Computed values

Calculations on a Cr<sub>Si</sub> center in diamond cubic Si (charge 0, spin 1, about Td symmetry, nucleus: Si with 4 Si at 2.35 to 2.36 Å, 5.95 Å from the atom with the most spin, mean of 12 alike) with PBEsol on HSE06 geometries (remark: may be spin-contaminated; the isotropic part lacks core polarization) yield a ²⁹Si isotropic hyperfine coupling constant of 1.99 MHz and an A<sub>dip</sub>(²⁹Si) (A∥ = A<sub>iso</sub> + 2A_dip) of 0.53 MHz.